At the r2SCAN level, the neutral V(Ag) defect (site 2 of 4) in Au4Ag7Sb (space group C2/m) (36-atom cell, from the pure elements) shows a formation energy of 0.7 eV. According to LDA, NiTi(010) surface (space group Pnma) (8.1 Å film) has a calculated band gap of 0.0 eV. In the lab, bulk NiTi (phase not stated) shows a band gap of 0 eV (metallic, no gap). According to r2SCAN, Pb substituting for In in TlCu2InCl6 (space group R-3) (1 in 4) has a net spin moment of the cell of 1 μB and a largest spin moment on one atom of 0.112 μB. According to r2SCAN, the Ge(Si) defect in Fe5Si (space group P4/mmm) (1 in 4) has a density of states within about 0.4 eV of the Fermi level of 0.699 states/eV per atom, a spin polarisation near the Fermi level of -46.95 %, a net spin moment of the cell of 45.47 μB and a largest spin moment on one atom of 2.656 μB. At the r²SCAN+rVV10 level, InCu3O2 (space group Ibam) shows a density of states within about 0.4 eV of the Fermi level of 0.117 states/eV per atom. According to r2SCAN, the Pb(Sn) defect (6-fold site) in AgIn3Sn2S8 (space group R3m) (1 in 4) has a density of states within about 0.4 eV of the Fermi level of 0.048 states/eV per atom. At the LDA level, the (11-20) surface of InGa2B2P5 (space group R3m) (7.3 Å film) (remark: doubtful: it includes the strain energy of another functional's geometry) shows a surface energy of 0.6 J/m². According to SevenNet-0 (machine-learned potential), the neutral V(As) defect (site 1 of 2) in In3PAs2 (space group P63mc) (36-atom cell, from the pure elements) has a formation energy of 1.6 eV.